Relaxed structures from a DFT study of these cases:
- an O vacancy with added N near the interface of amorphous ZrO2 on amorphous Al2O3
- an O vacancy near the interface of amorphous ZrO2 on amorphous Al2O3

They can include metastable forms and reference structures, such as a clean host or a free molecule. Learned potentials proposed many of the starting structures, and made any amorphous part.

A periodic cell (Al52NO157Zr40, charge +4, net moment 1 μB), relaxed in r2SCAN:
250
Lattice="11 0 0 0 11 0 0 0 23.5601" pbc="T T T"
O 6.542 2.684 0.007
O 0.642 4.502 0.15
Al 3.21 7.137 0.126
Zr 10.941 6.545 0.155
Zr 1.05 9.457 0.376
Zr 4.576 2.26 0.458
O 9.563 3.073 0.54
O 6.974 7.242 0.505
O 2.264 0.138 0.595
O 3.66 5.416 0.59
Zr 8.094 1.759 0.865
O 10.003 8.271 1.033
Zr 7.955 8.892 1.084
Zr 4.421 9.992 1.077
O 1.561 7.542 1.332
O 8.53 10.896 1.443
O 4.296 7.779 1.458
O 7.369 4.984 1.578
O 0.797 1.926 1.673
O 6.247 9.805 1.808
Zr 5.301 5.808 1.878
O 4.32 1.063 2.016
O 4.945 3.667 2.039
Zr 10.946 3.783 2.148
O 10.152 5.842 2.096
O 0.698 9.794 2.396
O 6.958 1.608 2.675
Zr 2.019 0.579 2.773
O 3.277 9.863 2.756
O 1.597 4.307 3.016
Zr 10.585 8.041 3
O 8.456 8.901 3.141
Zr 2.908 7.931 3.284
Zr 8.226 5.3 3.371
O 3.897 6.154 3.412
O 6.603 6.697 3.378
Zr 7.373 10.733 3.481
Zr 5.158 2.378 3.598
O 9.435 3.573 3.565
O 1.17 7.008 3.966
O 3.289 1.535 4.138
O 9.054 0.686 4.167
O 6.865 3.873 4.226
O 9.358 6.903 4.366
O 0.924 0.74 4.463
Zr 2.607 4.967 4.547
O 5.984 9.511 4.476
O 4.327 3.871 4.751
Zr 7.43 7.895 4.876
O 10.851 8.936 4.938
Zr 8.309 2.441 4.969
O 6.461 1.38 5.225
O 3.324 8.399 5.222
Zr 10.367 10.8 5.511
O 1.736 3.367 5.594
O 7.486 5.895 5.646
O 8.373 9.706 5.666
Zr 2.333 1.394 5.945
Zr 10.923 7.092 5.889
Zr 5.734 4.741 6.001
Zr 4.743 9.454 6.136
O 1.636 5.907 6.191
O 9.97 1.839 6.28
O 10.233 5.129 6.266
O 4.133 0.44 6.421
O 4.185 5.973 6.479
O 7.713 3.358 6.725
O 6.446 8.25 6.663
O 1.319 10.786 6.705
Zr 0.784 4.086 7.196
O 4.904 3.295 7.292
O 9.223 7.415 7.307
Zr 5.829 1.438 7.441
Zr 8.465 5.185 7.371
Zr 7.825 9.531 7.588
O 9.955 10.36 7.635
Zr 2.862 6.893 7.675
O 0.749 7.935 7.7
O 7.779 0.658 7.819
O 1.705 2.284 7.899
O 5.817 10.303 7.93
O 6.481 5.317 7.991
O 3.583 8.797 7.994
Zr 9.547 1.5 8.244
O 10.097 3.588 8.366
Zr 0.889 9.954 8.434
O 1.455 5.459 8.59
O 4.261 1.121 9.099
Zr 5.228 4.271 9.13
O 6.342 2.51 9.248
Zr 10.07 7.429 9.221
O 8.996 5.687 9.285
O 4.03 6.053 9.318
O 0.072 0.734 9.52
Zr 4.371 10.101 9.506
O 8.491 8.82 9.573
Zr 2.245 1.814 9.837
O 3.282 3.661 9.787
O 2.303 10.576 9.791
O 9.024 2.163 10.145
O 5.771 8.546 10.095
O 0.146 8.873 10.11
O 2.313 7.439 10.263
Zr 9.795 4.067 10.372
Zr 2.168 5.294 10.477
O 0.916 3.611 10.596
O 5.935 10.865 10.842
Zr 5.489 1.806 10.942
O 6.436 6.25 10.901
Zr 4.34 7.345 10.906
O 10.816 6.06 10.972
Zr 7.347 9.492 11.118
O 5.443 3.912 11.266
Zr 10.207 0.892 11.46
O 3.604 1.546 11.491
O 8.042 4.769 11.511
O 3.683 9.174 11.465
N 7.478 6.13 11.602
Zr 1.575 9.023 11.626
O 8.335 0.113 11.909
O 1.212 1.443 11.852
O 3.389 6.011 12.158
O 10.117 2.952 12.251
O 10.951 10.1 12.336
Al 0.882 3.18 12.385
Al 6.73 3.93 12.41
O 6.813 2.21 12.59
Al 10.938 6.248 12.736
Al 2.737 1.232 12.992
O 1.188 7.477 12.983
O 7.352 8.558 12.978
O 0.926 4.841 13.115
Al 8.109 1.288 13.432
O 2.12 10.486 13.418
Al 7.635 6.773 13.461
O 2.191 2.871 13.604
O 9.339 6.081 13.616
O 9.856 0.821 13.779
Al 2.777 6.594 13.762
O 4.241 0.687 13.904
O 7.011 4.895 13.902
Al 0.325 10.679 14.055
O 3.421 8.175 14.239
Al 3.59 9.981 14.409
O 7.026 0.318 14.466
O 8.585 2.769 14.492
Al 8.877 4.486 14.501
O 4.602 5.955 14.531
Al 7 9.505 14.581
Al 1.574 4.096 14.839
Al 5.532 1.216 14.94
O 6.885 7.254 15.035
O 5.308 9.402 15.041
O 0.823 1.184 15.124
Al 10.204 2.079 15.082
Al 5.665 4.767 15.203
O 2.101 5.789 15.248
Al 4.877 7.609 15.196
O 5.468 2.991 15.32
O 10.677 3.987 15.316
O 10.794 9.675 15.404
O 8.233 9.227 15.812
O 3.028 10.702 15.964
O 8.475 5.255 16.082
O 2.288 3.143 16.209
Al 2.157 1.29 16.256
Al 8.213 7.462 16.279
O 9.979 7.154 16.445
O 9.616 1.236 16.512
Al 9.312 10.445 16.563
O 5.25 0.947 16.735
Al 10.263 5.311 16.714
Al 0.094 8.523 16.707
O 4.348 7.421 16.865
O 5.911 4.861 17.033
Al 2.325 6.281 16.996
Al 5.563 2.674 17.151
O 1.645 7.943 17.35
Al 4.198 10.559 17.312
O 7.304 2.862 17.506
O 0.771 5.522 17.527
Al 7.686 4.645 17.573
Al 8.524 1.661 17.799
O 7.306 7.27 17.764
O 10.339 9.736 17.833
O 7.99 10.997 17.834
O 2.644 1.464 17.941
Al 2.618 3.354 17.974
O 3.223 5.182 18.067
Al 5.567 7.792 18.066
O 5.512 9.587 18.13
O 9.624 4.41 18.162
O 4.468 3.163 18.466
O 2.929 10.095 18.487
Al 4.918 5.021 18.643
Al 2.096 8.652 18.92
Al 6.937 10.244 18.988
O 1.197 3.516 19.082
Al 0.215 5.01 19.218
O 7.592 5.109 19.28
O 9.097 2.089 19.37
O 5.315 6.65 19.368
Al 7.92 6.956 19.536
Al 10.658 10.401 19.458
Al 2.606 0.518 19.559
O 0.793 0.694 19.737
O 9.647 6.91 19.701
Al 8.825 3.869 19.841
O 7.532 8.819 19.781
O 0.646 9.008 19.866
O 1.088 6.27 20.156
O 3.025 7.929 20.192
O 6.633 0.477 20.28
Al 0.92 2.371 20.417
O 5.243 4.463 20.421
O 2.695 2.052 20.487
Al 10.945 7.567 20.614
O 9.374 10.783 20.579
Al 3.907 3.26 20.697
O 10.323 4.2 20.739
Al 8.219 1.304 20.764
O 3.676 10.663 20.827
O 7.843 3.088 21.131
Al 2.63 6.334 21.055
Al 5.62 6.077 21.219
O 7.198 6.913 21.257
O 2.893 4.552 21.398
Al 3.888 8.89 21.442
Al 5.222 0.295 21.493
Al 7.148 8.65 21.501
O 5.024 2.251 21.639
O 5.585 9.38 21.738
Al 6.361 3.436 21.922
O 4.248 6.959 21.982
O 0.379 2.385 22.125
O -0.001 8.078 22.314
Al 9.448 10.603 22.343
O 8.384 0.99 22.519
Al 10.28 3.826 22.579
O 6.25 5.044 22.627
O 8.325 9.275 22.63
O 1.866 6.368 22.696
O 9.322 5.47 22.92
O 3.027 8.92 23.079
O 10.988 10.946 23.083
Al 2.407 4.55 23.167
O 5.048 0.362 23.262
Al 1.209 1.517 23.506
O 2.696 2.774 23.453
Al 7.65 5.712 23.494

A periodic cell (Al52NO157Zr40, charge +3, net moment 2 μB), relaxed in r2SCAN:
250
Lattice="11 0 0 0 11 0 0 0 23.5601" pbc="T T T"
O 0.688 4.512 0.132
Zr 10.997 6.56 0.146
Al 3.257 7.139 0.103
Zr 4.604 2.24 0.421
Zr 1.096 9.463 0.371
O 9.594 3.095 0.518
O 7.052 7.266 0.487
O 2.298 0.146 0.583
O 3.705 5.411 0.559
Zr 8.126 1.779 0.846
O 10.076 8.286 1.028
Zr 8.021 8.916 1.069
Zr 4.468 9.983 1.069
O 1.643 7.544 1.291
O 4.355 7.772 1.432
O 8.589 10.925 1.44
O 7.418 4.985 1.562
O 0.827 1.934 1.654
O 6.303 9.821 1.777
Zr 5.331 5.788 1.867
O 4.355 1.052 1.992
O 4.982 3.659 2.005
Zr 0 3.797 2.139
O 10.192 5.862 2.094
O 0.739 9.794 2.387
O 6.978 1.61 2.635
O 3.314 9.855 2.742
Zr 2.052 0.58 2.752
O 1.628 4.323 3.03
Zr 10.608 8.047 3.03
O 8.495 8.911 3.114
Zr 2.93 7.91 3.245
Zr 8.281 5.32 3.346
O 3.923 6.132 3.373
O 6.646 6.681 3.374
Zr 7.421 10.748 3.471
Zr 5.175 2.371 3.566
O 9.488 3.588 3.554
O 1.194 7.046 3.939
O 3.269 1.599 4.084
O 9.076 0.736 4.178
O 6.936 3.917 4.221
O 9.364 6.921 4.386
O 6.016 9.505 4.436
O 0.953 0.728 4.457
Zr 2.669 4.955 4.572
O 4.398 3.867 4.727
Zr 7.452 7.904 4.866
Zr 8.348 2.501 4.983
O 10.862 8.956 4.955
O 6.471 1.414 5.167
O 3.362 8.325 5.191
Zr 10.372 10.821 5.5
O 1.775 3.359 5.595
O 8.402 9.701 5.607
O 7.469 5.964 5.757
Zr 2.334 1.391 5.93
Zr 5.793 4.715 6.026
Zr 10.934 7.117 5.98
O 1.606 5.864 6.145
Zr 4.76 9.394 6.078
O 4.149 0.363 6.2
O 10.022 1.938 6.286
O 10.172 5.146 6.264
O 4.177 5.906 6.43
O 7.705 3.412 6.713
O 6.479 8.277 6.656
O 1.295 10.841 6.743
Zr 0.708 4.081 7.144
O 4.843 3.212 7.24
Zr 5.751 1.377 7.291
O 1.095 8.054 7.441
Zr 8.462 5.236 7.48
O 9.387 7.366 7.542
O 7.76 0.759 7.647
Zr 2.873 6.848 7.642
Zr 7.775 9.654 7.564
O 9.892 10.413 7.598
O 1.544 2.304 7.879
O 5.772 10.335 7.875
O 3.789 8.673 8.027
O 6.418 5.187 8.066
Zr 9.502 1.589 8.235
O 9.987 3.694 8.411
Zr 0.74 9.869 8.375
O 1.527 5.394 8.52
O 3.893 1.008 8.735
Zr 5.108 4.086 9.131
O 6.154 2.227 9.232
O 4.064 5.989 9.38
Zr 4.213 10.151 9.394
O 10.966 0.75 9.519
O 8.721 5.651 9.476
O 8.155 8.99 9.469
Zr 2.206 1.803 9.734
Zr 9.578 7.489 9.695
O 3.181 3.608 9.848
O 2.148 10.425 9.807
O 0.068 8.783 10.03
O 8.899 2.173 10.159
O 2.211 7.372 10.293
Zr 9.668 4.061 10.482
Zr 2.031 5.321 10.453
O 5.941 10.524 10.547
O 0.803 3.621 10.55
Zr 5.798 1.52 11.037
O 10.804 5.98 10.982
Zr 4.429 7.159 11.019
O 5.509 3.805 11.147
O 3.819 9.053 11.249
O 3.836 1.304 11.339
O 6.394 7.166 11.439
Zr 10.195 0.911 11.454
Zr 1.592 9 11.482
Zr 7.443 9.425 11.475
O 1.333 1.459 11.729
O 8.864 7.836 11.656
O 8.044 4.751 11.775
O 8.22 0.262 11.944
O 3.393 5.993 12.218
O 10.186 2.843 12.272
Al 0.947 3.161 12.326
Al 7.924 6.486 12.275
O 10.97 10.154 12.268
Al 6.64 3.947 12.422
O 6.734 2.222 12.745
Al 2.843 1.223 12.843
Al 10.952 6.23 12.75
O 1.204 7.484 12.976
O 0.994 4.819 13.076
O 6.666 9.373 13.254
O 2.155 10.51 13.322
O 2.3 2.852 13.516
O 9.372 5.949 13.528
Al 8.11 1.364 13.559
O 9.817 0.795 13.832
Al 2.735 6.654 13.784
O 4.305 0.676 13.88
N 7.084 7.194 13.899
O 6.773 4.7 14.02
Al 0.337 10.715 14.017
O 3.461 8.269 14.215
Al 8.579 4.593 14.401
Al 3.533 10.066 14.408
O 8.656 2.859 14.497
O 4.481 6.028 14.678
O 7.038 0.596 14.794
Al 1.615 4.088 14.792
Al 6.833 9.847 14.895
Al 5.438 1.351 15.018
O 0.848 1.229 15.056
Al 10.252 2.154 15.077
O 6.733 7.242 15.142
Al 5.501 4.769 15.288
O 2.027 5.835 15.254
Al 4.724 7.679 15.325
O 10.828 3.938 15.38
O 10.814 9.7 15.376
O 5.234 3.034 15.495
O 5.174 9.526 15.516
O 8.205 9.214 15.821
O 2.969 10.761 15.939
O 8.457 5.343 16.043
Al 2.15 1.336 16.236
O 2.357 3.185 16.175
Al 8.316 7.436 16.279
O 10.057 7.15 16.391
O 9.653 1.267 16.499
Al 9.35 10.468 16.526
Al 10.302 5.233 16.633
Al 0.131 8.539 16.673
O 5.191 0.939 16.807
Al 2.262 6.259 17.015
O 4.324 7.473 16.999
O 5.901 4.923 17.089
Al 4.321 10.365 17.138
Al 5.502 2.628 17.275
O 1.669 7.951 17.325
O 7.261 2.87 17.511
Al 7.691 4.668 17.557
O 0.739 5.524 17.565
O 7.361 7.267 17.747
O 8.016 0.012 17.8
Al 8.531 1.689 17.762
O 10.356 9.737 17.803
O 2.52 1.535 17.935
Al 2.547 3.384 17.971
O 9.575 4.371 18.08
O 3.221 5.187 18.06
Al 5.634 7.79 18.126
O 5.599 9.558 18.203
O 3.023 10.104 18.396
O 4.421 3.172 18.577
Al 4.918 5.051 18.666
Al 2.176 8.677 18.875
Al 7.022 10.237 18.998
O 1.161 3.552 19.119
O 9.111 2.088 19.343
Al 0.169 5.065 19.25
O 7.628 5.13 19.275
O 5.352 6.652 19.408
Al 10.696 10.396 19.428
Al 2.663 0.519 19.48
Al 8.011 6.943 19.534
O 0.843 0.662 19.736
O 9.751 6.851 19.654
Al 8.822 3.856 19.811
O 7.659 8.809 19.777
O 0.7 9.004 19.811
O 1.148 6.268 20.156
O 3.072 7.936 20.165
O 6.69 0.471 20.272
Al 0.976 2.336 20.399
O 5.32 4.467 20.435
O 2.733 2.03 20.468
Al 3.96 3.241 20.608
Al 0.023 7.574 20.59
O 9.42 10.791 20.554
O 10.276 4.258 20.734
Al 8.255 1.313 20.75
O 3.721 10.652 20.775
Al 2.692 6.332 21.031
O 7.847 3.081 21.103
Al 5.684 6.085 21.227
O 7.272 6.916 21.249
O 2.963 4.545 21.356
Al 3.939 8.895 21.415
Al 5.255 0.294 21.455
Al 7.217 8.653 21.49
O 5.056 2.239 21.598
O 5.645 9.373 21.69
Al 6.371 3.453 21.891
O 4.298 6.967 21.967
O 0.405 2.41 22.093
O 0.049 8.087 22.289
Al 9.507 10.623 22.317
O 8.444 1.005 22.503
Al 10.309 3.851 22.559
O 6.305 5.056 22.632
O 8.389 9.294 22.612
O 1.918 6.363 22.666
O 9.374 5.5 22.925
Al 2.454 4.549 23.125
O 3.08 8.929 23.057
O 0.045 10.961 23.057
O 5.066 0.344 23.226
O 2.725 2.772 23.428
Al 1.236 1.525 23.483
O 6.561 2.677 23.531
Al 7.704 5.726 23.491

A periodic cell (Al52NO157Zr40, charge +3, net moment 2 μB), relaxed in r2SCAN:
250
Lattice="11 0 0 0 11 0 0 0 23.5601" pbc="T T T"
O 0.691 4.516 0.143
Al 3.263 7.142 0.099
Zr 10.997 6.562 0.152
Zr 4.602 2.246 0.42
Zr 1.093 9.46 0.373
O 9.602 3.091 0.524
O 7.029 7.261 0.521
O 2.3 0.139 0.599
O 3.712 5.414 0.561
Zr 8.124 1.783 0.851
O 10.059 8.279 1.038
Zr 8.006 8.918 1.077
Zr 4.454 9.986 1.075
O 1.637 7.548 1.308
O 4.346 7.774 1.443
O 7.418 4.98 1.549
O 8.573 10.924 1.462
O 0.835 1.93 1.671
O 6.287 9.822 1.797
Zr 5.336 5.793 1.861
O 4.342 1.052 1.998
O 4.981 3.658 2.015
Zr 0.006 3.792 2.137
O 10.187 5.855 2.106
O 0.726 9.798 2.399
O 6.977 1.608 2.647
Zr 2.052 0.573 2.769
O 3.312 9.845 2.771
O 1.633 4.321 3.035
Zr 10.602 8.061 3.034
O 8.482 8.909 3.13
Zr 8.292 5.315 3.319
Zr 2.927 7.901 3.265
O 3.923 6.128 3.378
O 6.651 6.663 3.388
O 9.49 3.574 3.546
Zr 7.411 10.742 3.482
Zr 5.17 2.353 3.558
O 1.182 7.068 3.945
O 3.268 1.584 4.102
O 9.073 0.725 4.192
O 6.951 3.92 4.227
O 9.352 6.918 4.395
O 0.966 0.706 4.492
O 6.004 9.475 4.458
Zr 2.691 4.925 4.571
O 4.415 3.842 4.732
Zr 7.444 7.89 4.88
Zr 8.348 2.499 4.978
O 10.842 8.95 4.978
O 6.478 1.399 5.167
O 3.353 8.275 5.26
Zr 10.372 10.816 5.511
O 1.798 3.322 5.597
O 8.389 9.694 5.632
O 7.441 5.974 5.803
Zr 2.354 1.356 5.965
Zr 5.803 4.682 6.03
Zr 10.91 7.097 5.975
O 1.575 5.832 6.109
Zr 4.768 9.363 6.106
O 4.178 0.326 6.166
O 10.126 5.127 6.238
O 10.017 1.951 6.291
O 4.162 5.867 6.396
O 7.669 3.401 6.715
O 6.486 8.271 6.692
O 1.296 10.821 6.784
Zr 0.659 4.046 7.085
O 4.834 3.186 7.249
Zr 5.749 1.359 7.275
O 1.093 8.032 7.429
Zr 8.443 5.219 7.493
Zr 2.866 6.831 7.574
O 9.398 7.335 7.592
Zr 7.779 9.65 7.586
O 9.886 10.415 7.603
O 7.757 0.755 7.668
O 1.467 2.296 7.882
O 5.763 10.332 7.903
O 6.393 5.158 8.1
O 3.804 8.624 8.129
Zr 9.509 1.576 8.245
O 9.962 3.678 8.397
Zr 0.709 9.815 8.389
O 1.453 5.378 8.478
O 3.782 0.981 8.628
Zr 5.096 4.041 9.15
O 6.074 2.148 9.261
O 3.947 5.93 9.315
Zr 4.201 10.202 9.412
O 10.947 0.737 9.549
O 8.699 5.61 9.486
O 8.216 9.014 9.501
Zr 2.15 1.745 9.708
Zr 9.538 7.438 9.753
O 2.105 10.418 9.794
O 3.171 3.554 9.865
O 0.016 8.763 10.076
O 8.899 2.163 10.178
O 2.146 7.37 10.286
Zr 1.99 5.231 10.37
O 0.796 3.565 10.547
Zr 9.687 4.043 10.473
O 5.939 10.522 10.583
O 6.287 7.459 10.675
Zr 4.09 7.24 10.888
O 10.805 5.956 11.01
Zr 5.812 1.512 11.113
O 5.615 3.795 11.152
O 3.837 1.249 11.283
O 3.709 9.132 11.28
Zr 10.184 0.941 11.49
Zr 1.515 9.056 11.544
Zr 7.506 9.498 11.481
O 1.335 1.423 11.735
N 6.33 6.708 11.691
O 8.691 7.678 11.712
O 8.202 4.684 11.796
O 8.188 0.325 11.971
O 3.34 5.96 12.155
O 10.215 2.839 12.31
Al 0.978 3.127 12.341
O 10.913 10.149 12.307
Al 6.756 3.943 12.435
Al 8.076 6.284 12.619
Al 2.866 1.196 12.831
O 6.721 2.24 12.84
Al 0.042 6.22 12.77
O 1.248 7.497 12.968
O 1.006 4.78 13.089
O 6.674 9.166 13.152
O 2.14 10.489 13.332
O 2.331 2.83 13.506
Al 8.081 1.296 13.628
O 9.499 5.973 13.66
O 4.319 0.67 13.833
Al 2.854 6.625 13.796
O 9.812 0.781 13.852
O 7.014 4.969 13.904
Al 0.343 10.72 14.062
O 3.564 8.235 14.153
Al 3.564 10.038 14.415
O 8.609 2.799 14.549
Al 8.859 4.515 14.549
O 4.535 5.964 14.587
O 7.016 0.394 14.72
Al 1.619 4.113 14.785
Al 6.825 9.536 14.864
Al 5.504 1.303 14.969
O 0.838 1.268 15.051
Al 10.232 2.123 15.097
Al 5.686 4.84 15.216
O 2.064 5.843 15.234
O 6.685 7.537 15.215
O 10.704 4.011 15.336
Al 4.888 7.631 15.259
O 5.452 3.065 15.369
O 10.857 9.711 15.409
O 5.109 9.595 15.492
O 8.276 9.274 15.859
O 2.949 10.795 15.91
O 8.447 5.315 16.092
Al 2.149 1.354 16.229
O 2.323 3.206 16.163
Al 8.178 7.48 16.228
O 9.974 7.179 16.424
O 9.674 1.29 16.548
Al 9.334 10.498 16.576
Al 10.282 5.352 16.708
Al 0.087 8.541 16.705
O 5.182 1.009 16.759
O 4.274 7.406 16.921
Al 2.347 6.322 16.997
O 5.908 4.915 17.072
Al 4.337 10.4 17.082
Al 5.549 2.705 17.194
O 1.65 7.981 17.335
O 7.297 2.916 17.548
O 0.783 5.561 17.543
Al 7.691 4.722 17.613
O 8.01 0.057 17.84
Al 8.541 1.721 17.803
O 7.368 7.232 17.798
O 10.353 9.763 17.836
O 2.513 1.559 17.924
Al 2.557 3.405 17.961
Al 5.61 7.751 18.047
O 3.214 5.193 18.074
O 5.604 9.534 18.142
O 9.623 4.447 18.152
O 3.053 10.13 18.378
O 4.443 3.182 18.524
Al 4.907 5.043 18.65
Al 2.184 8.714 18.867
Al 6.991 10.242 18.984
O 1.176 3.564 19.119
Al 0.2 5.073 19.24
O 7.637 5.145 19.335
O 9.136 2.118 19.376
O 5.323 6.653 19.38
Al 10.705 10.416 19.448
Al 2.673 0.539 19.46
Al 8.015 6.983 19.544
O 0.855 0.681 19.74
O 9.745 6.909 19.699
O 7.659 8.848 19.789
O 0.723 9.036 19.835
Al 8.845 3.886 19.852
O 1.148 6.283 20.165
O 3.07 7.954 20.161
O 6.684 0.477 20.281
Al 0.986 2.351 20.401
O 5.319 4.466 20.423
O 2.748 2.045 20.457
Al 3.967 3.253 20.608
Al 0.041 7.603 20.604
O 9.436 10.815 20.582
Al 8.258 1.318 20.761
O 10.309 4.273 20.763
O 3.718 10.665 20.776
Al 2.696 6.344 21.025
O 7.869 3.089 21.139
Al 5.68 6.095 21.198
O 7.252 6.947 21.259
O 2.966 4.553 21.361
Al 3.933 8.909 21.41
Al 5.252 0.304 21.461
Al 7.208 8.684 21.487
O 5.054 2.253 21.615
O 5.635 9.39 21.71
Al 6.376 3.462 21.895
O 4.295 6.973 21.96
O 0.417 2.408 22.103
O 0.072 8.111 22.314
Al 9.503 10.628 22.336
O 8.424 0.999 22.523
Al 10.318 3.851 22.565
O 6.299 5.069 22.62
O 8.384 9.296 22.629
O 1.92 6.367 22.672
O 9.373 5.511 22.939
Al 2.456 4.554 23.124
O 3.079 8.932 23.063
O 0.035 10.97 23.091
O 5.06 0.351 23.237
O 2.724 2.776 23.438
Al 1.236 1.522 23.494
O 6.56 2.692 23.545
Al 7.695 5.742 23.477
